| Formula | Space group | System | Functional | Remark | Result | experiment |
|---|---|---|---|---|---|---|
| substrate-free HfO2 film with a thickness of 8 cation layers, cut parallel to the (011) plane of the polar Pca21 crystal | - | polar axis [001], (1×2) surface cell of 74 Å² with 1 × (OH⁻ adsorbed on the P+ surface, H⁺ on the P− surface) | one-shot HSE06 on r2SCAN+rVV10 orbitals and geometries | not checked against measurements; includes the effect of the field from its faces' net charge | slab energy in excess of the bulk crystal and free H2O at 0 K, divided by the total area of both surfaces 1.405 J/m2; ΔE vs. bulk m-phase (P21/c) and free H2O at 0 K 478.8 meV per cation | - |
| amorphous InGaZnO4 generated with a cooling rate of 3 K/ps | - | Ga atom (bonded to 5 O; 3.82 Å from the defect) at interstitial H (charge +1; as a hydroxyl; nearest metals Zn at 2.3 Å, In at 2.7 Å, In at 2.7 Å, In at 2.8 Å and Zn at 3.0 Å) | LAK on r2SCAN geometries | such values missed their lab check; a learned potential made the glass | ⁷¹Ga C_Q -15.5 MHz | - |
| fluorosilicate glass (SiOF) with 7% F (modelled as Si36F8O68) | - | reaction Si-O + NH3 → Si-NH2 + H-O of one molecule with one Si-O bond, at one 1.62 Å bond picked as typical, with the attacked Si bonded to 4 O, and the leaving O to 2 Si at an angle of 142° to the bond | transition-state theory on r2SCAN+rVV10 | not checked against measurements; the glass is a bond-switching model; other bonds change too; may be several orders of magnitude too high; includes the molecule's move from another atom, where it may react more easily; no tunnelling or back reaction | intrinsic rate constant at 25 °C with the molecule in place at the bond (log10 of the value in s⁻¹) -15.9 | - |
| Rh substituting for Al at the Σ3 (111)[1-10] symmetric tilt grain boundary in RhAl with the CsCl structure | - | most favourable site, one antisite defect per 0.61 nm² | DFT (r2SCAN) | - | Rh antisite to nearest Al separation 2.25 Å; distance from the Rh antisite atom to the nearest other Rh atom 2.63 Å; Hirshfeld-partitioned magnetic moment of the antisite Rh 0.00 Bohr magnetons; volume of the Voronoi cell centred on the Rh antisite atom 14.4 Å3 | - |
| fcc iridium | - | vacancy-assisted diffusion of substitutional Ga on Ir sites, path: the lowest for long-range travel | DFT (r2SCAN) | - | activation energy for migration 2.41 eV | - |
| substrate-free ZrO2 film with a thickness of 6 cation layers, cut parallel to the (101) plane of the polar Pca21 crystal | - | Ps along c, 1 × (OH⁻ on the + face, H⁺ on the − face) adsorbed per cell of area 37 Å² | r2SCAN+rVV10 | not checked against measurements | mean bond length of oxygen with 2 cation neighbours on the negatively polarised face 1.98 Å; avg. O Bader charge (bound to 2 cations, negative polar face) -1.25 e; mean bond length of oxygen with 3 cation neighbours on the negatively polarised face 2.16 Å; avg. O Bader charge (bound to 3 cations, negative polar face) -1.32 e; average cation–OH bond length for 2-fold coordinated OH on the negative polar surface 2.24 Å; mean Bader charge on OH bonded to 2 cations at the negative polar face -0.72 e | - |
| gas-phase dissociative ionization e⁻ + GeMeCl → GeMe + Cl⁺ + 2 e⁻ | - | - | B2GP-PLYP-D3(BJ)//ωB97X-D3(BJ) | not checked against measurements | 0 K thermochemical threshold energy 17.02 eV | - |
| a-HfO2/a-In3GaZn2O8 stack | - | Ga atom (bonded to 4 O at 1.81 to 1.87 Å; 1.0 Å into the amorphous In3GaZn2O8 from the interface) in a stack | PBEsol ΔSCF on HSE06 geometries | atoms' shifts narrowly missed their lab check; one small model of the interface | EB − ⟨EB⟩ for Ga 2p (average taken inside the amorphous In3GaZn2O8) 0.00 eV; Ga 2p binding energy shift without final-state screening, measured from the average line inside the amorphous In3GaZn2O8 0.02 eV; electronic relaxation contribution to the Ga 2p BE shift from the average over interior gallium atoms of the amorphous In3GaZn2O8 -0.02 eV | - |
| SrAg5 | P6/mmm | - | DFT (r2SCAN) | not checked against measurements | ballistic conductance per unit area across the (0001) plane 0.768 ×10¹⁵ S/m²; ballistic conductance per unit area across the (10-10) plane 0.526 ×10¹⁵ S/m²; ballistic conductance per unit area across the (11-20) plane 0.540 ×10¹⁵ S/m²; ballistic conductance per unit area across the (10-11) plane 0.704 ×10¹⁵ S/m²; mean ballistic G/A, averaged over all planes 0.633 ×10¹⁵ S/m² | - |
| silicon nitride wet-etch step in which water, aided by HF, cleaves the Si-N bond of the model cluster Si(OH)3-NH2 in aqueous solution | - | 3 additional explicit water molecules, 1 M etchant, associative mechanism | LC-ωPBE-D3(BJ)/SMD//B3LYP-D4 | this method missed its lab check | Gibbs energy change ΔG for forming the prereaction complex from the separated reactants at 25 °C 1.1 kJ mol⁻¹; Gibbs free energy of the first transition state (Si-O bond formation) relative to the separated reactants at 25 °C 16.5 kJ mol⁻¹; Gibbs free energy of the intermediate (adduct) relative to the separated reactants at 25 °C -3.3 kJ mol⁻¹; Gibbs free energy of TS2 (Si–N bond cleavage with H transfer) relative to the separated reactants at 25 °C 13.6 kJ mol⁻¹; Gibbs free energy of the product complex relative to the separated reactants at 25 °C -59.5 kJ mol⁻¹ | - |
| reaction Sc(acac)* + H* → Sc* + Hacac* on Sc/Si-terminated ScSi(010) (axes c < a < b) | - | Hacac: acetylacetone (enol), acac: acetylacetonate | RPBE//rev-vdW-DF2 | this method puts whole depositions too far uphill; the program warned about an electronic state | ΔE of reaction with adsorbates at infinite separation 3.29 eV | - |
| thermal AB-cycle ALD of MoSi2 (A = MoCl4, B = SiH3Cl) on Si-terminated tetragonal MoSi2(112) | - | doses: 10 Pa for 2 s then 100 Pa for 10 s, with 5 s purges | a mean-field microkinetic model on optB88-vdW//rev-vdW-DF2 (worse than guessing on published processes) | this model missed its lab check; some by-products' volatility is assumed; saturation is unsure, as dense layers rebuild the surface; no growth of MoSi2; that may be false, as this functional puts deposition too far uphill; not yet steady | net Mo gain per ALD cycle at a substrate temperature of 200 °C 0.055 atoms/nm²; net Si gain per ALD cycle at a substrate temperature of 200 °C 0.023 atoms/nm² | - |
| the gas-phase dissociation RhMeCl2⁻ → RhCl2⁻ + CH3 | - | - | ωB97M-V//ωB97X-D3(BJ) | not checked against measurements | dissociation energy at 0 K 1.88 eV | - |
| free-standing 1T-HfS2 monolayer with Sn at the Hf site | - | - | rev-vdW-DF2 | such values missed their lab check | transition level ε(+2/0) measured from the VBM -0.79 eV; transition level ε(+2/0) measured down from the CBM 2.01 eV; ε(+2/0) vs. vacuum -7.31 eV; transition level ε(0/-1) measured from the VBM 1.06 eV; transition level ε(0/-1) measured down from the CBM 0.16 eV; ε(0/-1) vs. vacuum -5.46 eV | - |
| gaseous AlCl(OH2)⁻ | - | doublet, in loosely held pieces, anion of: aquachloroaluminium | ωB97X-D3(BJ) | - | Hirshfeld charge on Al -0.42 e; Hirshfeld charge on Cl -0.41 e; Hirshfeld ρs(Al) 0.83; Hirshfeld ρs(Cl) 0.06 | - |
| amorphous In-Ga-O with In:Ga = 1:1 | - | O atom (bonded to 1 In and 2 Ga; 3.40 Å from the defect) at an O vacancy (charge +2; the missing O was bonded to 2 In and 1 Ga; nearest metals In at 2.2 Å, In at 2.4 Å, Ga at 2.8 Å, Ga at 3.1 Å and Ga at 3.4 Å) | HSE06 on r2SCAN geometries | such values missed their lab check; a learned potential made the glass; includes a lasting rearrangement of the glass | ¹⁷O QCC (C_Q) 4.05 MHz | - |
| C_i at the Σ9(114)[1-10] STGB in bcc W | - | 1 C/(0.21 nm² GB), tension ⊥ GB, T = 0 K, fixed lateral cell, 34-site bicrystal, min. width 4.5 Å, GB–GB distance 13 Å, ε vs. clean bicrystal length, tension > 0 | DFT (PBEsol) | not fully relaxed | axial stress at an applied strain of 17.25% 27.8 GPa; axial stress at an applied strain of 18% 25.6 GPa | - |
| gas-phase dissociative ionization e⁻ + SiMeF2 → SiMeF⁺ + F + 2 e⁻ | - | - | PBE0-D3(BJ)//ωB97X-D3(BJ) | not checked against measurements | 0 K thermochemical threshold energy 13.85 eV | - |
| diamond cubic elemental silicon | Fd-3m | F at a substitutional site, neutral defect with 1 unpaired electron, F moves off the site, effectively an interstitial with an adjacent vacancy | DFT (PBEsol) | rough, as its spin state depends on the k-points; rough, as an atom is too loosely held to be harmonic | F self-force constant along the softest principal axis 1.0 eV/Å²; on-site force constant of F along the intermediate principal axis 1.5 eV/Å²; largest eigenvalue of the on-site force-constant matrix of F 21.6 eV/Å² | - |
| α-cristobalite SiO2(101) surface with 4.9 single silanol groups per nm² | - | Ti atom (bonded to 4 F, and to 2 O of the surface) of intact adsorbed TiF4, θ = 0.61 nm⁻² | r2SCAN+rVV10 | - | minimum Ti–F bond length 1.75 Å; longest Ti–F bond length 1.83 Å; shortest Ti(adsorbate)–O(surface) bond length 2.30 Å; d_max(Ti–O_surf) 2.33 Å; height relative to the topmost heavy atom of the surface before adsorption 1.4 Å | - |
| gaseous AlCl2(OMe) | - | name: dichloro(methoxo)aluminium | ωB97M-V without VV10//ωB97X-D3(BJ) | not checked against measurements | orientationally averaged static electronic polarizability 9.86 Å3 | - |
| shorted thin-film capacitor of wurtzite-structured Al0.67Sc0.33N(0001) with Ti-terminated TiN(111) as top and bottom electrodes | - | single-domain film of 8 cation layers, zigzag-chain ordering of the minority cation, abrupt interfaces, rocksalt TiN coherently strained to the film | r2SCAN+rVV10 | this method missed its lab check; the electrode is strained by up to 5.6%; includes any change in the interface's bonding | ferroelectric modulation of the electron barrier height (polarisation away from minus towards the electrode) -1.04 eV; switching-induced shift of the electron injection barrier, extrapolated to a thick film (P away from minus toward the electrode) -0.96 eV; effective screening length -0.040 Å | - |
| product complex for the gas-phase ligand-exchange reaction MoO2Cl2 + Al(C2H5)3 → MoO2(C2H5)Cl + Al(C2H5)2Cl | - | 2S+1 = 1 | PW6B95-D3(BJ)//ωB97X-D3(BJ) | not checked against measurements | H(298 K) − ΣH(free reactants, 298 K) -180.8 kJ mol⁻¹ | - |
| B1 magnesium monoxide | - | O-site F, charge +1, atom: Mg with 5 O at 2.01 to 2.08 Å and 1 F at 2.21 Å, 2.2 Å from the defect | r2SCAN ΔSCF | such values missed their lab check, which had only other elements; the frozen core may make Mg's shifts 10 to 20% too large | Mg 2p binding energy shift with respect to the pristine bulk 0.74 eV; initial-state term of ΔEB(Mg 2p) (defective minus perfect crystal) 0.71 eV; final-state term of the Mg 2p CLS (referenced to the defect-free bulk) 0.03 eV | - |
| gas-phase reaction BH2N(C(CH3)(NCH3))(CH3) → CH3NC(CH3)NCH2 + BH3 | - | - | optB88-vdW//PBE0-D3(BJ) | not checked against measurements | reaction enthalpy at 298 K 262.4 kJ mol⁻¹ | - |
| bare Ru(0001) | - | band of the antisymmetric Ru-N stretch of NH2 bonded to two Ru (one mode per cell) at the reacting site after the step NH3 → NH2* + H* (NH3 dissociates at a bond to H), 1.0 nm² cell | DFT (PBEsol) | such values missed their lab check in r2SCAN+rVV10; the product may have lower forms | harmonic normal-mode frequency 358 cm⁻¹ | - |
| amorphous 3:1:1 indium-gallium-zinc oxide | - | Ga atom (bonded to 4 O; 3.14 Å from the defect) at interstitial H (charge -1; as H on metal; nearest metals In at 1.8 Å, Ga at 1.8 Å, In at 3.1 Å, Ga at 3.1 Å and In at 3.4 Å) | DFT (r2SCAN) | not checked against measurements; a learned potential made the glass; usually not the lowest form at this charge; without the cell's charged background, about 0.2 eV higher per unit of positive charge; with the core hole its sign may differ | initial-state Ga 1s core-level shift (CLS) from the mean Ga binding energy in the defect-free film -0.60 eV; Ga 1s binding energy shift in the initial-state approximation, relative to the same atom without the defect -0.41 eV | - |
| gaseous Ru(CO)4(PF3) | - | name: tetracarbonyl(trifluorophosphine)ruthenium | ωB97X-D3(BJ) | - | Hirshfeld charge on Ru 0.11 e; min. signed Hirshfeld charge on one CO ligand -0.06 e; highest sum of the C and O Hirshfeld charges within one carbonyl ligand 0.01 e; Hirshfeld charge on the PF3 ligand -0.04 e | - |
| rock salt Al0.75Sc0.25N with B on 12.5% of the cation sites | - | stress-free, one quasi-random Al30Sc12B6N48 cell | DFT (LDA) | the same calculation in r2SCAN+rVV10 missed its lab check | energy referenced to the wurtzite polymorph 82.0 meV per formula unit | - |
| non-crystalline AlF3 | - | ligand transfer F* + SiHCl(CH3)2 → Cl* + SiHF(CH3)2, which hands Cl to a top Al atom (originally bonded to 5 F), surface unit cell of 1.39 nm² | r2SCAN+rVV10 | one site of one small amorphous model | ΔE_ZPE for the barrier measured from the adsorbed state -0.02 eV; ZPE(TS) − ZPE(separated reactants) 0.02 eV; ZPE correction to the adsorption energy before reaction 0.04 eV; zero-point correction to ΔEr, non-interacting reactants to non-interacting products -0.01 eV | - |
| wurtzite GaN | P63mc | Mg on Ga's site, in its lowest form at each charge | DFT (r2SCAN) | not checked against measurements | transition level ε(0/-1) measured from the VBM 0.17 eV; pressure dependence of the (0/-1) level above EV, d(ET − EV)/dP 1 meV/GPa; shift per unit pressure of the (0/-1) trap depth measured from the conduction band edge, EC − ET 34 meV/GPa | GaN (P63mc): defect level above the valence band 170 meV, or 0.17 eV (for Mg, acceptor, approximate) |
| InGaZnO4 (R3m) with Hf on 25% of the Ga sites (3.1×10²¹ cm⁻³) | - | crystal with Ga and Zn in separate layers, periodic array of neutral dopants, at the undoped r2SCAN lattice, no spin-orbit coupling | LAK on r2SCAN geometries | the same calculation in HSE06 missed its lab check | calculated host band gap change from the same number of free electrons alone (jellium countercharge, no dopant atoms) 0.034 eV; blue shift of the absorption edge of the undoped host at the same electron concentration in jellium 2.003 eV; optical mass m_opt with the donors replaced by host atoms and jellium at the same free-electron count 0.644 m_e; unscreened ωp of the jellium-compensated pristine host at equal electron concentration 2.56 eV | - |